a-InGaZnO4 functionalized with OH at 6.9 groups/nm², N atom (bonded to 2 C and Zr, and to Ga of the surface; N-C 1.47 Å, N-Zr 2.35 Å, N-surface Ga 2.16 Å) of intact adsorbed ZrCp(NMe2)3, surface coverage 0.86 nm⁻² by r2SCAN+rVV10 (remark: one small patch, and a learned potential made the glass; the surface is metastable, as it has a lower form; at best metastable, as a reacted form is lower) → height above the adsorbate-free surface's top heavy atom -0.1 Å
scission of surface-bound COH into surface-bound OH and a carbon adatom on the Ni/Si termination of NiSi(111) by harmonic transition-state theory on RPBE//rev-vdW-DF2 (remark: the surface itself rearranges) → log10 of the backward rate constant in s⁻¹ (300 °C, per site at unit coverages) -4.4
SiHBr* → SiH* + Br* on the Si-terminated TaSi2(10-12) surface by harmonic transition-state theory on r2SCAN+rVV10//rev-vdW-DF2 (remark: the same calculation in rev-vdW-DF2 missed its lab check on barriers) → log10 of the backward rate constant in s⁻¹ (300 °C, per site at unit coverages) 3.3
formation of NH2NH* and H* from N2H4* on the Mo(110) slab with Cp preadsorbed at a surface density of 2.3 nm⁻², simulation cell of 1.75 nm² in the surface plane by harmonic transition-state theory on optB88-vdW//rev-vdW-DF2 (remark: the same calculation in rev-vdW-DF2 missed its lab check on clean surfaces' barriers; the barrier may be too high, as the path starts above the reactants' lowest state) → log10 of the forward rate constant in s⁻¹ (200 °C) 7.6, log10 of the forward rate constant in s⁻¹ (300 °C) 8.5, log10 of the forward rate constant in s⁻¹ (400 °C) 9.2, log10 of the backward rate constant in s⁻¹ (300 °C, per site at unit coverages) -4.7
perovskite-type GdScO3, (001) film at +3% biaxial strain, space group Cc, pseudocubic axes a ≤ b, single domain at 0 K and fixed strain by r2SCAN+rVV10 with PBEsol's Born charges and ε∞ (remark: not checked against measurements) → mean static permittivity 19.7, static permittivity normal to the film 18.2, static permittivity along a 20.5, static permittivity along b 20.5, static permittivity along c 18.2
clean (001) surface of C54-type TiSi2, reaction Ru(EtCp)(NC4H4) → C11H12NRu* + H* (by C-H scission; Ru(EtCp)(NC4H4) = (ethylcyclopentadienyl)(pyrrolyl)ruthenium), lateral cell area: 1.57 nm² by r2SCAN+rVV10 (remark: not checked against measurements; other bonds change too; the slab has a lower form) → reaction energy (from the separated reactants to the adsorbed products) -3.80 eV
O3 adsorbed on fluorinated bixbyite In2O3(111), with 3.4 bridging F per nm², coverage 0.56 per nm², intact by r2SCAN+rVV10 → net Bader charge on the adsorbate -0.15 e, vacuum level shift on adsorption -0.12 eV
cubic Al3Lu intermetallic (Pm-3m, #221), N(i) by r2SCAN meta-GGA (remark: not checked against measurements) → formation energy relative to that of N's most stable site (extreme Al-rich limit, where a native defect costs no energy) 0.37 eV, formation energy relative to that of N's most stable site (extreme Lu-rich limit, where a native defect costs no energy) 0.01 eV, formation energy relative to that of N's most stable site (chemical potentials midway between their two extremes) 0.00 eV
monoclinic HfO2 (P2_1/c, #14), H(i)–F(O) pair, O site, CN = 4 (Hf), d_avg = 2.20 Å, M = 1 μB (q = -1), 0 μB (q = -2), metastable at q = -1 by HSE06 + one-dimensional multiphonon theory (remark: it has rearranged away from the named sites; one charge is never the lowest (negative U); such values missed their lab check badly, and real capture can be far faster) → direct multiphonon capture cross-section at 300 K (electron capture at charge -1) 1.6e-16 cm², direct multiphonon capture cross-section at 150 K (electron capture at charge -1) 3.1e-17 cm², direct multiphonon capture cross-section at 450 K (electron capture at charge -1) 3.5e-16 cm², direct multiphonon capture coefficient at 300 K (electron capture at charge -1) 1.5e-09 cm³/s, activation energy of the capture cross-section near 300 K (electron capture at charge -1) 0.05 eV
AlN:Sc (33.3 cat%), layered hexagonal structure with the layers fixed flat, 0% biaxial strain relative to the wurtzite phase's (0001) plane, one Al32Sc16N48 SQS cell by r2SCAN+rVV10 (remark: not checked against measurements) → lattice constant a 3.262 Å, lattice constant c 4.482 Å
individual iridium atom adsorbed on TiN(111) with a full fluorine adlayer continuing the nitrogen sublattice, surface reactions not excluded by DFT (PBEsol) (remark: the same calculation in r2SCAN+rVV10 missed its lab check; it reacts with the surface, and a lower structure may well be missing; an idealized termination) → binding energy against the free atom (positive if bound) 5.41 eV
cubic AlSb, As(Sb) by r2SCAN+rVV10 with HSE06 band edges → only stable charge 0.00 e
atomic F adsorbed on Ru(0001) precovered with 9.8 F per nm², 1.02 nm² cell by rev-vdW-DF2 (remark: this method missed its lab check on clean surfaces) → adsorption energy (negative if bound) -3.74 eV, change in adsorption energy from the clean surface (positive if weaker) 0.54 eV
tetragonal BaTiO3 (barium titanium oxide) (P4mm, #99), tetragonal perovskite structure, in shear on (010) along [100], other stresses relaxed by r2SCAN meta-GGA (remark: in r2SCAN the structure is unstable, or nearly so, even before it's strained) → volume change (at 21% shear strain) 2.7 %, volume change (at 22.8% shear strain) 4.7 %
the gas-phase dissociative electron attachment e⁻ + TiCl4(OH2) → TiCl3(OH2)⁻ + Cl by B2GP-PLYP-D3(BJ)//ωB97X-D3(BJ) (remark: not checked against measurements) → thermochemical threshold energy at 0 K 1.74 eV
t-ZrO2:Ba (P42/nmc) with 3.12% Ba on the cation sublattice and 1.56% charge-compensating V_O on the O sublattice, lattice-matched to the polar phase's (111) plane under +3% biaxial strain, own minimum-energy orientation, cation disorder from a single Zr31BaO63 SQS by r2SCAN meta-GGA (remark: not checked against measurements; the tetragonal cell is distorted, and is tetragonal only on average) → mean optical permittivity 4.91
α-cristobalite SiO2(101) with 4.9 Si-CH3 per nm², etch step (*O)3Si(CH3) + HCl(g) → (*O)3SiCl + CH4(g) (HCl replacing CH3), periodic slab with a lateral area of 1.63 nm² by HSE06-D3(BJ)//r2SCAN+rVV10 (remark: r2SCAN+rVV10 missed its lab check on barriers) → activation barrier (from the adsorbed state) 2.03 eV, transition-state energy (relative to the separated reactants) 1.69 eV, reverse barrier (from the adsorbed products) 2.85 eV, overall barrier (largest rise from any state to a later one, desorption included) 2.03 eV
gas-phase dissociative electron attachment e⁻ + TaCl3(OtBu) → TaCl2(OtBu)⁻ + Cl by PBE0-D3(BJ)//ωB97X-D3(BJ) (remark: not checked against measurements) → thermochemical threshold energy at 0 K 3.67 eV
substitutional N on the O site in amorphous Ga-Zn-O (Ga:Zn = 1:5), O site originally coordinated by four Zn atoms at 1.82, 2.05, 2.12 and 2.18 Å by HSE06 hybrid DFT (remark: a learned potential made the glass; not checked against measurements, and a related check on crystals missed; a single hole may be bound too weakly; one site in one model) → effective correlation energy U 0.58 eV
amorphous In-Ga oxide (In:Ga = 3:1), O atom (bonded to 2 In and 2 Ga; to 1 In and 2 Ga without the defect; 2.63 Å from the defect) at interstitial H (charge -1; as H on metal; nearest metals Ga at 1.5 Å, Ga at 3.0 Å, In at 3.0 Å, Ga at 3.1 Å and Ga at 3.2 Å) by HSE06 on r2SCAN geometries (remark: such values missed their lab check; a learned potential made the glass; usually not the lowest form at this charge) → quadrupole coupling C_Q of ¹⁷O -3.56 MHz
the gas-phase silylation Si(OCH3)4 + Si2H6 → CH3OSi(OCH3)(SiH3)OCH3 + SiH3OCH3 by r2SCAN-D4//ωB97X-D3(BJ) (remark: not checked against measurements) → reaction enthalpy at 298 K 48.6 kJ/mol
gas-phase dissociation TiCpF3 → TiCpF2 + F by PBE0-D3(BJ)//ωB97X-D3(BJ) (remark: not checked against measurements) → bond dissociation energy at 0 K 5.18 eV
interstitial O in amorphous In-Ga-Zn oxide (In:Ga:Zn = 4:1:1), at a site where it rests at charge 0 as a peroxide ion, with O bonded to In at 2.21 Å, In at 2.24 Å, and O bonded to In at 2.16 Å, In at 2.19 Å, In at 2.36 Å, Fermi level at the conduction band minimum, against ½O2 by r2SCAN meta-GGA (remark: a learned potential made the glass; not checked against measurements, and a related check on crystals missed; one site in one model) → formation energy (charge 0) 0.68 eV, formation energy (charge -2) -0.45 eV
gas-phase dissociative electron attachment e⁻ + HfCp2H2 → HfCp2H⁻ + H by ωB97M-V//ωB97X-D3(BJ) (remark: not checked against measurements; a ground state's spin is unsure) → thermochemical threshold energy at 0 K 3.06 eV
isolated As⁰–Rh⁰ atom pair, lowest potential curve found, separated-atom asymptote set to zero by scalar-relativistic CCSD(T) (remark: not checked against measurements) → interaction energy (0.45 Å apart) 3116.6 eV, interaction energy (0.5 Å apart) 2221.0 eV, interaction energy (0.6 Å apart) 1180.0 eV, interaction energy (0.7 Å apart) 683.7 eV, interaction energy (0.8 Å apart) 419.7 eV, interaction energy (0.9 Å apart) 263.6 eV
reaction Hf(OH)(g) → Hf(g) + OH(g) by B2GP-PLYP-D3(BJ)//ωB97X-D3(BJ) (remark: not checked against measurements; an atom's spin-orbit lowering may be too small) → bond dissociation energy at 0 K 5.68 eV
gaseous ethyldimethylamine (NEtMe2), C atom (bonded to 3 H and C), free molecule by r2SCAN ΔSCF on r2SCAN+rVV10 geometries → core-level C 1s binding energy (from the vacuum level, calibrated to one measured line) 290.50 eV, core-level C 1s binding-energy shift (relative to C bonded to 4 H in gaseous CH4) -0.34 eV, initial-state part of the C 1s shift (relative to C bonded to 4 H in gaseous CH4) 0.22 eV, final-state (screening) part of the C 1s shift (relative to C bonded to 4 H in gaseous CH4) -0.56 eV
bare NiAl(110), N atom (bonded to 2 C and Si) of intact adsorbed SiH3(NiPr2), coverage 1.08 per nm² by PBEsol ΔSCF on r2SCAN+rVV10 geometries (remark: its lab check passed, but had no case like this; partly dissociated, with a bond stretched by over 18%) → core-level N 1s binding energy (from the Fermi level, calibrated to one measured line) 398.21 eV
substitutional nitrogen impurity (N_O) in amorphous In-Ga-Zn-O of composition In:Ga:Zn = 5:1:6, O site coordinated by two Zn (1.99, 2.12 Å) and two In (2.05, 2.31 Å) in the pristine host by HISS (remark: a learned potential made the glass; not checked against measurements, and a related check on crystals missed; one site in one model) → transition level below conduction band (+1/-1) 1.07 eV, transition level above valence band (+1/-1) 2.03 eV
Si40O40N18C10H14 model of amorphous SiOCN with 11 at.% hydrogen, one HCl molecule, TS, one cell's bottleneck, 10 Si/3 C/2 N/5 O ring, center 2.26 Å from nearest pristine-glass atom, min. contact 1.34 Å (H–O) by r2SCAN+rVV10 (remark: the glass is a bond-switching model; for the intact gas, which may also react with the glass) → Bader charge of the molecule -0.06 e, bond length in the molecule 1.346 Å, largest displacement of an atom of the glass 0.31 Å, strain energy of the glass 0.61 eV
gas-phase reaction MgCl(OtBu) → MgCl + OtBu by a collision-limit estimate on ωB97M-V//PBE0-D3(BJ) (remark: not checked against measurements) → log10 of an upper bound on the high-pressure rate constant in s⁻¹ (200 °C) -25.9, log10 of an upper bound on the high-pressure rate constant in s⁻¹ (300 °C) -18.1, log10 of an upper bound on the high-pressure rate constant in s⁻¹ (400 °C) -12.7
formation of [Bi(C2O4)(H2O)6]⁺ from [Bi(H2O)8]³⁺ and C2O4²⁻ in aqueous solution with release of 2 H2O, ligand, in any protonation state: oxalate by DLPNO-CCSD(T)/CBS//B3LYP-D4 plus ωB97M-V/SMD solvation with no outer waters (remark: the same calculation in ωB97M-V/SMD missed its lab check; the method's mean absolute error on like measurements is 9.5 log units) → log10 of the binding constant at 25 °C 24.2